RuSi (Pm-3m, #221), Sc diffusion by exchange with a vacancy, on Si's site, paired with a vacancy of Si
functional: PBEsol on r²SCAN geometries
remark: not checked against measurements; activation energies built on it missed their lab check
activation energy for migration in three dimensions: 3.31 eV
energy of the highest solute–vacancy exchange transition state above the lowest-energy solute–vacancy pair: 3.31 eV

MoSi2 (I4/mmm, #139), Ga diffusion by exchange with a vacancy, on Si's site, paired with a vacancy of Si
functional: DFT (r2SCAN)
remark: not checked against measurements; activation energies built on it missed their lab check
in-plane migration barrier, (001) plane: 0.61 eV
E_m (3D), upper bound: 1.47 eV
energy of the highest solute–vacancy exchange transition state above the lowest-energy solute–vacancy pair: 0.35 eV

substitutional Ag–V_Ni pair diffusion along the Σ3 (111)[1-10] symmetric tilt grain boundary in CsCl-type NiAl
functional: DFT (r2SCAN)
remark: not checked against measurements; a lower path may exist
diffusion barrier along [1-10]: 2.86 eV
diffusion barrier along [11-2]: 2.86 eV
lowest-direction migration energy relative to bulk: 0.13 eV
migration barrier in the easiest direction minus the bulk's, plus the segregation energy: -0.76 eV

diffusion of the pair of substitutional Al and a vacancy on Ta sites along the Σ7 (21-30) twin boundary in WC-type TaN
functional: DFT (r2SCAN)
remark: not checked against measurements
diffusion barrier along [0001]: 3.67 eV
diffusion barrier along [4-510]: 6.15 eV

CaF2 (Fm-3m), Ge migration by the interstitial mechanism, path: the lowest for long-range travel, charge +2
functional: hybrid DFT (HSE06)
remark: depends on the cell's size; not checked against measurements
migration barrier: 1.91 eV
migration volume (positive if pressure raises the barrier): 18.2 Å3
strain derivative of the migration barrier for biaxial strain in the (001) plane (tensile positive), minimum over orientations: -178 meV/%
rate of change of the diffusion barrier with equibiaxial tensile strain in the (001) plane, highest value over orientations: -104 meV/%
min. dE_m/dε over orientations (uniaxial stress ∥ [110], tensile ε > 0): -111 meV/%
maximum strain derivative of the migration barrier over orientations, uniaxial stress along [110] (tensile strain positive): 57 meV/%

HfB2 (P6/mmm, #191), Co diffusion by exchange with a vacancy, on Hf's site, paired with a vacancy of Hf
functional: PBEsol on r²SCAN geometries
remark: not checked against measurements; an upper bound; activation energies built on it missed their lab check
in-plane migration barrier, (001) plane: 4.74 eV
energy of the highest solute–vacancy exchange transition state above the lowest-energy solute–vacancy pair: 1.52 eV

TiSi (Pnma), In migration by the vacancy mechanism, on Si's site, paired with a vacancy of Si, axes b < c < a
functional: optB86b-vdW on r²SCAN geometries
remark: not checked against measurements; activation energies built on it missed their lab check
diffusion barrier along [100]: 3.13 eV
E_m (3D), upper bound: 3.41 eV
energy of the highest solute–vacancy exchange transition state above the lowest-energy solute–vacancy pair: 2.61 eV

Ti2AlN (P6_3/mmc, #194), diffusion of interstitial Sb
functional: optB86b-vdW on r²SCAN geometries
remark: not checked against measurements
in-plane migration barrier, (001) plane: 1.38 eV
E_m (3D), upper bound: 9.06 eV
highest saddle-point energy along the Sb diffusion path relative to bulk Sb: 3.51 eV
energy cost of the true interstitial over the most stable form, where it replaces a host atom on its site: 1.32 eV
activation energy for migration as a true interstitial, with no stop on a host atom's site: 11.03 eV

TaB2 (P6/mmm), Ge migration by the vacancy mechanism, on Ta's site, paired with a vacancy of Ta
functional: PBEsol on r²SCAN geometries
remark: not checked against measurements; activation energies built on it missed their lab check
in-plane migration barrier, (001) plane: 4.88 eV
E_m (3D), upper bound: 8.37 eV
energy of the highest solute–vacancy exchange transition state above the lowest-energy solute–vacancy pair: 0.95 eV

Ta2N (P-31m, #162), diffusion of interstitial Be
functional: DFT (r2SCAN)
remark: not checked against measurements
in-plane migration barrier, (001) plane: 2.36 eV
E_m (3D), upper bound: 3.39 eV
highest saddle-point energy along the Be diffusion path relative to bulk Be: 4.62 eV

hexagonal La2O3 (P-3m1), Br migration by the interstitial mechanism, path: the lowest for long-range travel within one plane, charge +1
functional: DFT (r2SCAN)
remark: not checked against measurements
migration barrier: 2.46 eV
migration volume (positive if pressure raises the barrier): -5.4 Å3
biaxial strain sensitivity of the activation energy for migration, (001) plane, tension positive: 57 meV/%
min. dE_m/dε over orientations (uniaxial stress ∥ [100], tensile ε > 0): -74 meV/%
maximum strain derivative of the migration barrier over orientations, uniaxial stress along [100] (tensile strain positive): 95 meV/%

Pd2Si (P-62m), Ru migration by the vacancy mechanism, on Pd's site, paired with a vacancy of Pd
functional: RPBE on r²SCAN geometries
remark: not checked against measurements; activation energies built on it missed their lab check
diffusion barrier along [001]: 1.34 eV
E_m (3D), upper bound: 1.57 eV
energy of the highest solute–vacancy exchange transition state above the lowest-energy solute–vacancy pair: 1.34 eV

Ta4N3 (I4/mmm, #139), diffusion of interstitial Rh, vacancy-ordered rock-salt structure
functional: optB86b-vdW on r²SCAN geometries
remark: not checked against measurements
in-plane migration barrier, (001) plane: 3.20 eV
E_m (3D), upper bound: 4.28 eV
highest saddle-point energy along the Rh diffusion path relative to bulk Rh: 7.60 eV

NbN (P-6m2, #187), Be diffusion by exchange with a vacancy, on N's site, paired with a vacancy of N
functional: RPBE on r²SCAN geometries
remark: not checked against measurements; activation energies built on it missed their lab check
in-plane migration barrier, (001) plane: 2.91 eV
E_m (3D), upper bound: 5.18 eV
energy of the highest solute–vacancy exchange transition state above the lowest-energy solute–vacancy pair: 0.60 eV

RhAl (Pm-3m), La migration by the vacancy mechanism, on Al's site, paired with a vacancy of Al
functional: RPBE on r²SCAN geometries
remark: not checked against measurements; an upper bound; activation energies built on it missed their lab check
activation energy for migration in three dimensions: 1.92 eV
energy of the highest solute–vacancy exchange transition state above the lowest-energy solute–vacancy pair: 0.20 eV

MgO, migration of the N_O–V_O pair, path: the lowest for long-range travel, charge -1
functional: DFT (r2SCAN)
remark: not checked against measurements
migration barrier: 5.23 eV